Calculated properties

Within HISS, an O vacancy with added H and F near the a-HfO2/a-InGaZn4O7 interface (a-HfO2 side of interface 1, d = 0.2 Å) (remark: one site in one model; one charge is only metastable; includes a wider rearrangement of the stack; the same calculation in HSE06 missed its lab check) is found to have a thermodynamic charge-state transition energy (+2/0) measured from the valence band top of amorphous InGaZn4O7 of 4.44 eV. Within HISS, interstitial H atom in the vicinity of the a-Al2O3/a-InGaZn4O7 interface (host a-InGaZn4O7, depth from interface 1: 1.2 Å, bonded neighbors: 1 O at q = +1, 1 In at q = -1) (remark: one site in one model; one charge is only metastable; the glass itself may hold the carrier; its depth differs with its charge; the same calculation in HSE06 missed its lab check) is found to have a thermodynamic charge-state transition energy (+1/-1) measured from the valence band top of amorphous InGaZn4O7 of 3.98 eV.